Simulation summary

Task: estimate the r2SCAN result for orthorhombic Cs2SiAsP [Ima2, #46].
Answer: E_f -0.61 eV per atom

Q: What does LDA give for orthorhombic In5MnPt6 [Immm, #71] (remark: doubtful: it includes the strain energy of another functional's geometry)?
A: The E_f is -0.32 eV per atom.

Task: estimate the PBEsol result for CsLiHgF6 [P-31m].
Answer: E_f -1.67 eV per atom

Q: What does HSE06 give for orthorhombic ZnHfO3 [Amm2, #38]?
A: The E_f is -2.52 eV per atom.

Q: What does PBEsol give for rhombohedral CaBi2TiO6 [R3, #146]?
A: The E_f is -2.20 eV per atom.

Q: What does RPA@r2SCAN give for ZnSe [Fm-3m]?
A: The E_f is -0.59 eV per atom.
Experimentally, ZnSe (F-43m) has a formation enthalpy of -163 kJ/mol (298 K).

Task: estimate the HSE06 result for ZnIn3AsSe4 [P1].
Answer: E_f -0.65 eV per atom

Q: What does HSE06 give for trigonal NaCu2LaP2 [P-3m1, #164] (remark: doubtful: it includes the strain energy of another functional's geometry)?
A: The E_f is -0.83 eV per atom.